Simulation summary

Q: What does transition-state theory with Eckart tunneling on ωB97M-V//ωB97X-D3(BJ) give for gas-phase ligand exchange between MoI₄ and SiH₂Cl₂ to form MoClI₃ and SiH₂ClI (remark: not checked against measurements)?
A: The log10 rate constant (cm3 molecule-1 s-1, 100 °C, high-P limit) is -26.8, the log10 rate constant (cm3 molecule-1 s-1, 200 °C, high-P limit) is -24.2, the log10 rate constant (cm3 molecule-1 s-1, 300 °C, high-P limit) is -22.5 and the log10 rate constant (cm3 molecule-1 s-1, 400 °C, high-P limit) is -21.2.

Task: estimate the transition-state theory with Eckart tunneling on PW6B95-D3(BJ)//ωB97X-D3(BJ) result for gas-phase Si₂H₆ activation by Pt(CH₃)₂(CO) through oxidative addition to yield Pt(SiH₃)₂(CH₃)₂(CO) (remark: the same calculation in ωB97M-V missed its lab check on rates; overstated, as the saddle lies below the reactants; may be far slower at low pressure).
Answer: log10 rate constant (cm3 molecule-1 s-1, 100 °C, high-P limit) -9.5, log10 rate constant (cm3 molecule-1 s-1, 200 °C, high-P limit) -10.0, log10 rate constant (cm3 molecule-1 s-1, 300 °C, high-P limit) -10.7 and log10 rate constant (cm3 molecule-1 s-1, 400 °C, high-P limit) -11.2

Task: estimate the transition-state theory with Eckart tunneling on PW6B95-D3(BJ)//ωB97X-D3(BJ) result for MoO₂Br₂ + H₂O₂ → MoO₂(OOH)Br + HBr (gas-phase protonolysis) (remark: the same calculation in ωB97M-V missed its lab check on rates).
Answer: log10 rate constant (cm3 molecule-1 s-1, 100 °C, high-P limit) -21.5, log10 rate constant (cm3 molecule-1 s-1, 200 °C, high-P limit) -20.1, log10 rate constant (cm3 molecule-1 s-1, 300 °C, high-P limit) -19.2 and log10 rate constant (cm3 molecule-1 s-1, 400 °C, high-P limit) -18.5

Task: estimate the transition-state theory with Eckart tunneling on r²SCAN-D4//ωB97X-D3(BJ) result for gas-phase ligand exchange between TiCl₄ and SiH(CH₃)₃ to form TiHCl₃ and SiCl(CH₃)₃ (remark: not checked against measurements).
Answer: log10 rate constant (cm3 molecule-1 s-1, 100 °C, high-P limit) -28.0, log10 rate constant (cm3 molecule-1 s-1, 200 °C, high-P limit) -25.1, log10 rate constant (cm3 molecule-1 s-1, 300 °C, high-P limit) -23.1 and log10 rate constant (cm3 molecule-1 s-1, 400 °C, high-P limit) -21.7

Q: What does transition-state theory with Eckart tunneling on ωB97M-V//ωB97X-D3(BJ) give for the gas-phase reaction HfCp2Cl2 + Si(OH)2(OSiH3)2 → Hf(OSi(OH)(OSiH3)2)Cp2Cl + HCl (second reactant: a molecular model of a geminal silanol; surface modeled: silica) (remark: not checked against measurements; overstated, as the saddle lies below the reactants)?
A: The log10 rate constant (cm3 molecule-1 s-1, 100 °C, high-P limit) is -16.6, the log10 rate constant (cm3 molecule-1 s-1, 200 °C, high-P limit) is -17.0, the log10 rate constant (cm3 molecule-1 s-1, 300 °C, high-P limit) is -17.1 and the log10 rate constant (cm3 molecule-1 s-1, 400 °C, high-P limit) is -17.3.

Q: What does transition-state theory with Eckart tunneling on CCSD(T)//ωB97X-D3(BJ) give for the gas-phase ligand exchange HfF4 + Si2H6 → HfHF3 + SiH3SiH2F (remark: not checked against measurements; its basis overbinds saddles with such heavy atoms, so the barrier is probably too low)?
A: The log10 rate constant (cm3 molecule-1 s-1, 100 °C, high-P limit) is -27.0, the log10 rate constant (cm3 molecule-1 s-1, 200 °C, high-P limit) is -24.3, the log10 rate constant (cm3 molecule-1 s-1, 300 °C, high-P limit) is -22.5 and the log10 rate constant (cm3 molecule-1 s-1, 400 °C, high-P limit) is -21.2.

Task: estimate the transition-state theory with Eckart tunneling on r²SCAN-D4//ωB97X-D3(BJ) result for the gas-phase silylation WH2Cp2 + SiH4 → WH2(SiH3)Cp + CpH (remark: not checked against measurements; in ωB97M-V at 300 °C it's limited by the products' separation, so only an upper bound; a ground state's spin is unsure; needs a change of spin, so may be far slower; strong spin-orbit coupling is left out).
Answer: log10 k_HPL (singlet pathway, T = 100 °C, k in cm³/molecule/s) -46.3, log10 k_HPL (singlet pathway, T = 200 °C, k in cm³/molecule/s) -37.5, log10 k_HPL (singlet pathway, T = 300 °C, k in cm³/molecule/s) -31.8 and log10 k_HPL (singlet pathway, T = 400 °C, k in cm³/molecule/s) -27.8

Task: estimate the transition-state theory with Eckart tunneling on PBE0-D3(BJ)//ωB97X-D3(BJ) result for gas-phase ligand exchange between SiHCl₃ and Al(CH₃)₃ to form SiCl₃CH₃ and AlH(CH₃)₂ (remark: not checked against measurements).
Answer: log10 rate constant (cm3 molecule-1 s-1, 100 °C, high-P limit) -25.1, log10 rate constant (cm3 molecule-1 s-1, 200 °C, high-P limit) -23.0, log10 rate constant (cm3 molecule-1 s-1, 300 °C, high-P limit) -21.6 and log10 rate constant (cm3 molecule-1 s-1, 400 °C, high-P limit) -20.6

Task: estimate the transition-state theory with Eckart tunneling on ωB97M-V//ωB97X-D3(BJ) result for NbI₅ + HCOOH → Nb(HCOO)I₄ + HI (gas-phase protonolysis) (remark: this method missed its lab check on rates; overstated, as the saddle lies below the reactants; another path may be far faster).
Answer: log10 rate constant (cm3 molecule-1 s-1, 100 °C, high-P limit) -13.1, log10 rate constant (cm3 molecule-1 s-1, 200 °C, high-P limit) -13.4, log10 rate constant (cm3 molecule-1 s-1, 300 °C, high-P limit) -13.5 and log10 rate constant (cm3 molecule-1 s-1, 400 °C, high-P limit) -13.5

Q: What does transition-state theory with Eckart tunneling on PBE0-D3(BJ)//ωB97X-D3(BJ) give for the gas-phase ligand exchange SiH2I2 + Al(CH3)3 → SiHI2CH3 + AlH(CH3)2 (remark: not checked against measurements)?
A: The log10 rate constant (cm3 molecule-1 s-1, 100 °C, high-P limit) is -22.7, the log10 rate constant (cm3 molecule-1 s-1, 200 °C, high-P limit) is -21.2, the log10 rate constant (cm3 molecule-1 s-1, 300 °C, high-P limit) is -20.2 and the log10 rate constant (cm3 molecule-1 s-1, 400 °C, high-P limit) is -19.4.

Task: estimate the transition-state theory with Eckart tunneling on PW6B95-D3(BJ)//ωB97X-D3(BJ) result for gas-phase ligand exchange between RhCl(PF₃)₂ and Si₂H₆ to form RhH(PF₃)₂ and SiH₃SiH₂Cl (remark: not checked against measurements; overstated, as the saddle lies below the reactants; the pair may be trapped as a complex).
Answer: log10 rate constant (cm3 molecule-1 s-1, 100 °C, high-P limit) -10.1, log10 rate constant (cm3 molecule-1 s-1, 200 °C, high-P limit) -9.8, log10 rate constant (cm3 molecule-1 s-1, 300 °C, high-P limit) -9.9 and log10 rate constant (cm3 molecule-1 s-1, 400 °C, high-P limit) -10.4

Task: estimate the transition-state theory with Eckart tunneling on r²SCAN-D4//ωB97X-D3(BJ) result for the gas-phase reaction CH3C(O)OH + Si(O)(OSiH3)3 → CH2C(O)OH + Si(OH)(OSiH3)3 (second reactant: a molecular model of a non-bridging oxygen, which is an Si-O radical; surface modeled: silica) (remark: not checked against measurements; overstated, as the saddle lies below the reactants).
Answer: log10 rate constant (cm3 molecule-1 s-1, 100 °C, high-P limit) -12.9, log10 rate constant (cm3 molecule-1 s-1, 200 °C, high-P limit) -13.7, log10 rate constant (cm3 molecule-1 s-1, 300 °C, high-P limit) -14.2 and log10 rate constant (cm3 molecule-1 s-1, 400 °C, high-P limit) -14.4

Q: What does transition-state theory with Eckart tunneling on PW6B95-D3(BJ)//ωB97X-D3(BJ) (ωB97X-V for some structures) give for the gas-phase silylation WOF4 + SiH4 → WO(SiH3)F3 + HF (remark: not checked against measurements)?
A: The log10 rate constant (cm3 molecule-1 s-1, 100 °C, high-P limit) is -38.9, the log10 rate constant (cm3 molecule-1 s-1, 200 °C, high-P limit) is -33.4, the log10 rate constant (cm3 molecule-1 s-1, 300 °C, high-P limit) is -29.7 and the log10 rate constant (cm3 molecule-1 s-1, 400 °C, high-P limit) is -27.0.

Task: estimate the transition-state theory with Eckart tunneling on PW6B95-D3(BJ)//ωB97X-D3(BJ) result for gas-phase ligand exchange between TiF₄ and BCl₃ to form TiClF₃ and BCl₂F (remark: not checked against measurements; part of the path wasn't followed, so the barrier may be higher).
Answer: log10 rate constant (cm3 molecule-1 s-1, 100 °C, high-P limit) -16.6, log10 rate constant (cm3 molecule-1 s-1, 200 °C, high-P limit) -15.9, log10 rate constant (cm3 molecule-1 s-1, 300 °C, high-P limit) -15.5 and log10 rate constant (cm3 molecule-1 s-1, 400 °C, high-P limit) -15.2

Task: estimate the transition-state theory with Eckart tunneling on r²SCAN-D4//ωB97X-D3(BJ) result for the gas-phase ligand exchange MoOF4 + Al(CH3)3 → MoO(CH3)F3 + Al(CH3)2F (remark: not checked against measurements; overstated, as the saddle lies below the reactants).
Answer: log10 rate constant (cm3 molecule-1 s-1, 100 °C, high-P limit) -9.5, log10 rate constant (cm3 molecule-1 s-1, 200 °C, high-P limit) -9.7, log10 rate constant (cm3 molecule-1 s-1, 300 °C, high-P limit) -10.3 and log10 rate constant (cm3 molecule-1 s-1, 400 °C, high-P limit) -10.8

Q: What does transition-state theory with Eckart tunneling on PBE0-D3(BJ)//ωB97X-D3(BJ) give for the gas-phase oxidative addition Rh(acac)(cod) + Si2H6 → Rh(SiH3)2(acac)(cod) (acac: acetylacetonate, cod: 1,5-cyclooctadiene) (remark: the same calculation in ωB97M-V missed its lab check on rates; may be far slower at low pressure)?
A: The log10 rate constant (cm3 molecule-1 s-1, 100 °C, high-P limit) is -21.9, the log10 rate constant (cm3 molecule-1 s-1, 200 °C, high-P limit) is -20.5, the log10 rate constant (cm3 molecule-1 s-1, 300 °C, high-P limit) is -19.5 and the log10 rate constant (cm3 molecule-1 s-1, 400 °C, high-P limit) is -18.9.

Q: What does transition-state theory with Eckart tunneling on PW6B95-D3(BJ)//ωB97X-D3(BJ) give for the gas-phase silylation TiF4 + Si2H6 → Ti(SiH3)F3 + SiH3F (remark: not checked against measurements)?
A: The log10 rate constant (cm3 molecule-1 s-1, 100 °C, high-P limit) is -34.0, the log10 rate constant (cm3 molecule-1 s-1, 200 °C, high-P limit) is -29.7, the log10 rate constant (cm3 molecule-1 s-1, 300 °C, high-P limit) is -26.9 and the log10 rate constant (cm3 molecule-1 s-1, 400 °C, high-P limit) is -24.9.

Task: estimate the transition-state theory with Eckart tunneling on ωB97M-V//ωB97X-D3(BJ) result for Zn(C₂H₅)₂ + HCl → Zn(C₂H₅)Cl + C₂H₆ (gas-phase protonolysis) (remark: this method missed its lab check on rates).
Answer: log10 rate constant (cm3 molecule-1 s-1, 100 °C, high-P limit) -16.7, log10 rate constant (cm3 molecule-1 s-1, 200 °C, high-P limit) -16.0, log10 rate constant (cm3 molecule-1 s-1, 300 °C, high-P limit) -15.5 and log10 rate constant (cm3 molecule-1 s-1, 400 °C, high-P limit) -15.1

Q: What does transition-state theory with Eckart tunneling on ωB97M-V//ωB97X-D3(BJ) give for the gas-phase ligand exchange BBr3 + Zn(C2H5)2 → BBr2CH2CH3 + Zn(C2H5)Br (remark: not checked against measurements)?
A: The log10 rate constant (cm3 molecule-1 s-1, 100 °C, high-P limit) is -16.9, the log10 rate constant (cm3 molecule-1 s-1, 200 °C, high-P limit) is -16.6, the log10 rate constant (cm3 molecule-1 s-1, 300 °C, high-P limit) is -16.4 and the log10 rate constant (cm3 molecule-1 s-1, 400 °C, high-P limit) is -16.2.

Task: estimate the transition-state theory with Eckart tunneling on PBE0-D3(BJ)//ωB97X-D3(BJ) result for the gas-phase silylation reaction HfF₄ + Si₂H₆ → Hf(SiH₃)F₃ + SiH₃F (remark: not checked against measurements).
Answer: log10 rate constant (cm3 molecule-1 s-1, 100 °C, high-P limit) -32.9, log10 rate constant (cm3 molecule-1 s-1, 200 °C, high-P limit) -28.9, log10 rate constant (cm3 molecule-1 s-1, 300 °C, high-P limit) -26.2 and log10 rate constant (cm3 molecule-1 s-1, 400 °C, high-P limit) -24.3

Task: estimate the transition-state theory with Eckart tunneling on PBE0-D3(BJ)//ωB97X-D3(BJ) result for the gas-phase protolysis TaF5 + N2H4 → Ta(NH2NH)F4 + HF (remark: the same calculation in ωB97M-V missed its lab check on rates; the pair may be trapped as a complex).
Answer: log10 rate constant (cm3 molecule-1 s-1, 100 °C, high-P limit) -16.5, log10 rate constant (cm3 molecule-1 s-1, 200 °C, high-P limit) -16.1, log10 rate constant (cm3 molecule-1 s-1, 300 °C, high-P limit) -15.7 and log10 rate constant (cm3 molecule-1 s-1, 400 °C, high-P limit) -15.4

Q: What does transition-state theory with Eckart tunneling on PW6B95-D3(BJ)//ωB97X-D3(BJ) give for gas-phase ligand exchange between In(CH₃)₃ and SiH(CH₃)₃ to form InH(CH₃)₂ and Si(CH₃)₄ (remark: not checked against measurements)?
A: The log10 rate constant (cm3 molecule-1 s-1, 100 °C, high-P limit) is -34.2, the log10 rate constant (cm3 molecule-1 s-1, 200 °C, high-P limit) is -30.3, the log10 rate constant (cm3 molecule-1 s-1, 300 °C, high-P limit) is -27.7 and the log10 rate constant (cm3 molecule-1 s-1, 400 °C, high-P limit) is -25.9.

Task: estimate the transition-state theory with Eckart tunneling on ωB97M-V//ωB97X-D3(BJ) result for gas-phase ligand exchange between RhH(CO)₄ and SiH₂Cl₂ to form RhCl(CO)₄ and SiH₃Cl (remark: not checked against measurements; part of the path wasn't followed, so the barrier may be higher).
Answer: log10 rate constant (cm3 molecule-1 s-1, 100 °C, high-P limit) -33.9, log10 rate constant (cm3 molecule-1 s-1, 200 °C, high-P limit) -29.8, log10 rate constant (cm3 molecule-1 s-1, 300 °C, high-P limit) -27.1 and log10 rate constant (cm3 molecule-1 s-1, 400 °C, high-P limit) -25.1

Task: estimate the transition-state theory with Eckart tunneling on CCSD(T)//ωB97X-D3(BJ) result for TaCl₅ + N₂H₄ → Ta(NH₂NH)Cl₄ + HCl (gas-phase protonolysis) (remark: the same calculation in ωB97M-V missed its lab check on rates; overstated, as the saddle lies below the reactants; its basis overbinds saddles with such heavy atoms, so the barrier is probably too low).
Answer: log10 rate constant (cm3 molecule-1 s-1, 100 °C, high-P limit) -14.9, log10 rate constant (cm3 molecule-1 s-1, 200 °C, high-P limit) -15.0, log10 rate constant (cm3 molecule-1 s-1, 300 °C, high-P limit) -15.0 and log10 rate constant (cm3 molecule-1 s-1, 400 °C, high-P limit) -15.0